{"formula": "gas-phase reaction Cr(Me-amd)3 + H2O → Cr(OH)(Me-amd)2 + HMe-amd", "case": "Me-amd: N,N'-dimethylacetamidinato", "xc": "transition-state theory on ωB97M(2)//PBE0-D3(BJ)", "remark": "not checked against measurements; the saddle lies below the separated products; a lower saddle may have been missed; the barrier from the reactants' complex may be much higher", "log10 of the reaction frequency per molecule (s⁻¹) in 100 Pa of co-reactant at 200 °C": -1.7, "log10 of the reaction frequency per molecule (s⁻¹) in 100 Pa of co-reactant at 300 °C": -1.0, "log10 of the reaction frequency per molecule (s⁻¹) in 100 Pa of co-reactant at 400 °C": -0.6}
{"formula": "gas-phase reaction TaMe5 + NH3 → TaMe4(NH2) + CH4", "xc": "transition-state theory on CCSD(T)//PBE0-D3(BJ)", "remark": "not checked against measurements; the barrier from the reactants' complex may be much higher", "log10 of the reaction frequency per molecule (s⁻¹) in 100 Pa of co-reactant at 200 °C": -2.5, "log10 of the reaction frequency per molecule (s⁻¹) in 100 Pa of co-reactant at 300 °C": -1.7, "log10 of the reaction frequency per molecule (s⁻¹) in 100 Pa of co-reactant at 400 °C": -1.1}
{"formula": "the gas-phase reaction RhCl(PF3)2 + H2 → RhH(PF3)2 + HCl", "xc": "transition-state theory on ωB97M-V", "remark": "not checked against measurements; the saddle lies below the separated products; oxidative addition wasn't searched", "log10 of the reaction frequency per molecule (s⁻¹) in 100 Pa of co-reactant at 200 °C": 0.1, "log10 of the reaction frequency per molecule (s⁻¹) in 100 Pa of co-reactant at 300 °C": 1.6, "log10 of the reaction frequency per molecule (s⁻¹) in 100 Pa of co-reactant at 400 °C": 2.6}